Within r2SCAN meta-GGA, Ca3AgSn3 in C2/m is found to have a Fermi-level density of states g(E_F) in the presence of SOC of 0.24 per eV per atom.